DFT results

* Ca2Au8Zn3Ga [C222]: r²SCAN volume-normalised absorption cross-section of a small spherical particle in water over 400–700 nm 20 μm²/μm³, volume-normalised absorption cross-section of a small spherical particle in water over 700–1350 nm 4.0 μm²/μm³
* GdNiC2 [Amm2]: r²SCAN gadolinium 5d occupation number per atom 2.0, band center ε_5d − E_F of occupied Gd states -4.01 eV, gadolinium 4f occupation number per atom 7.1, band center ε_4f − E_F of occupied Gd states -5.32 eV, nickel 3d occupation number per atom 8.7, band center ε_3d − E_F of occupied Ni states -2.85 eV
* Pd3P2Se6S2 [P-3m1]: r2SCAN+rVV10 B_0 18 GPa
* PdF5 [C2/c]: HSE calculated direct gap E_g^dir 1.45 eV
* Ba3MgGe2O8 [P-3m1]: r²SCAN Bader partial charge averaged over Ba sites 1.60 e, Bader partial charge averaged over Mg sites 1.78 e, Bader partial charge averaged over Ge sites 2.38 e, Bader partial charge averaged over O sites -1.42 e
* Y3Cu2Al7 [R-3m]: r²SCAN Re ε_r at 633 nm wavelength 1.7, imaginary dielectric function ε_2(633 nm) 30
* C16H6F4N4 [P21/c]: r2SCAN+rVV10 electron effective mass m* 7.60 m_0
* C24H36N2O4S2 [P-1]: r2SCAN+rVV10 Bader partial charge averaged over C sites 0.03 e, Bader partial charge averaged over H sites 0.03 e, Bader partial charge averaged over O sites -1.39 e, Bader partial charge averaged over N sites -1.38 e, Bader partial charge averaged over S sites 3.18 e
* LiMnFeF6 [P321]: r2SCAN+U distance between the nearest iron and fluorine atoms 1.93 angstrom, distance between the nearest lithium and fluorine atoms 1.99 angstrom, distance between the nearest manganese and fluorine atoms 2.08 angstrom
* Cs2BiInCl6 [P21/c]: r2SCAN+rVV10 distance between the nearest bismuth and chlorine atoms 2.71 angstrom, distance between the nearest indium and chlorine atoms 2.98 angstrom, distance between the nearest cesium and chlorine atoms 3.49 angstrom
* Sc3PdC4 [Immm]: r²SCAN nearest-neighbour spacing d(C–C) 1.44 angstrom, distance between the nearest palladium and carbon atoms 2.20 angstrom, distance between the nearest scandium and carbon atoms 2.32 angstrom
* FrRbSnO3 [C2/c]: HSE calculated electronic band gap 3.43 eV